Computed values

Q: What does HSE06@PBE give for CdHF (space group F-43m, No. 216)?
A: The theoretical band gap is 3.29 eV.

Task: estimate the optB88-vdW result for GeSe (space group Pnma) (on the lattice of GeS).
Answer: electron effective mass 0.19 m_e

Task: estimate the GGA-PBE result for the Pt-Ni-Fe compound PtNi2Fe3 (space group P3m1, No. 156) (at the lattice parameters of CoNi2Fe3) (remark: doubtful: the cells may differ in a second way, such as a distortion that only some of them made, so their differences needn't come from the stated change).
Answer: density of states within about 0.2 eV of the Fermi level 0.979 states/eV per atom, spin polarisation near the Fermi level -34.95 % and largest spin moment on one atom 2.655 μB

Q: What does HSE06 hybrid DFT give for LuAl3C3 (space group P63/mmc)?
A: The theoretical smallest direct gap is 2.030 eV.